{"compound": "Na-Ag-Sn compound NaAg2Sn", "space_group": "Fm-3m", "method": "r2SCAN", "E_f [eV/atom]": -0.08}
{"compound": "ThPCl", "space_group": "P4/nmm", "method": "r2SCAN", "E_f [eV/atom]": -1.76}
{"compound": "AsTe", "space_group": "R-3m", "method": "r²SCAN+rVV10", "E_f [eV/atom]": 0.13}
{"compound": "Sr-In compound SrIn4", "space_group": "I4/mmm", "method": "PBEsol", "E_f [eV/atom]": -0.30}
{"compound": "lithium magnesium platinum antimonide (LiMgPt2Sb2)", "space_group": "R3m", "method": "r2SCAN", "E_f [eV/atom]": -0.72}
{"compound": "strontium thorium sulfide (Sr2ThS3)", "space_group": "C2/m", "method": "PBEsol", "E_f [eV/atom]": -2.01}
{"compound": "potassium sodium nickel oxide (KNaNiO3)", "space_group": "C2/c", "system": "treated as non-magnetic", "method": "r²SCAN+U", "E_f [eV/atom]": -1.16}
{"compound": "barium platinum telluride (Ba2PtTe)", "space_group": "Fm-3m", "method": "r2SCAN", "E_f [eV/atom]": -1.29}
{"compound": "scandium magnesium tin carbide (Sc2Mg6SnC)", "space_group": "P3m1", "method": "r2SCAN", "E_f [eV/atom]": -0.23}
{"compound": "CsGaTe2", "space_group": "I4/mcm", "method": "r²SCAN+rVV10", "E_f [eV/atom]": -0.86}
{"compound": "Zn2H4C(CO3)(OH)2", "space_group": "Cmm2", "method": "r2SCAN", "E_f [eV/atom]": -1.01}
{"compound": "Li16Sr6AgSi6", "space_group": "Fm-3m", "method": "r2SCAN", "E_f [eV/atom]": -0.31}
{"compound": "lanthanum actinium neptunium oxide (La2AcNpO8)", "space_group": "Cmcm", "method": "r2SCAN", "E_f [eV/atom]": -3.44}
{"compound": "YScCCl2", "space_group": "R3m", "method": "r²SCAN+rVV10", "E_f [eV/atom]": -1.84}
{"compound": "α-HfNCl", "method": "HSE06+D3", "E_f [eV/atom]": -2.02}
{"compound": "NaAgIn4Pb", "space_group": "P4/nmm", "method": "r²SCAN+rVV10", "E_f [eV/atom]": -0.09}
{"compound": "(PCl4)(TeCl5)", "space_group": "P4/n", "method": "r²SCAN+D4", "E_f [eV/atom]": -0.81}
{"compound": "NbCl3", "space_group": "P-62m", "method": "rev-vdW-DF2", "E_f [eV/atom]": -1.38, "experiment": "NbCl3 (phase not stated): formation enthalpy = -139 kcal/mol (298 K)"}
{"compound": "Nb6RuPd", "space_group": "Pm-3", "method": "LDA", "E_f [eV/atom]": -0.18}
{"compound": "LaY2SnPo2", "space_group": "P-3m1", "method": "r²SCAN+rVV10", "E_f [eV/atom]": -1.24}
{"compound": "Li-Sr-Pt-Al compound Li7Sr4Pt4Al8", "space_group": "R-3m", "method": "r2SCAN", "E_f [eV/atom]": -0.60}
{"compound": "CaZn2Se3", "space_group": "Cmc21", "method": "PBE", "E_f [eV/atom]": -1.05}
{"compound": "SrB2S4", "space_group": "R3c", "method": "r2SCAN", "E_f [eV/atom]": -1.08}
{"compound": "Pd3P2S8", "space_group": "P-3m1", "method": "HSE06", "E_f [eV/atom]": -0.45}